1. amorphous InGaZnO4 of low density (5.53 g/cm³), O atom (bonded to 3 In and 1 Zn at 1.94 to 2.61 Å), defect-free, quenched sample 3: r²SCAN with semicore states (remark: such values missed their lab check; a learned potential made the glass) quadrupole coupling C_Q of ¹⁷O 5.26 MHz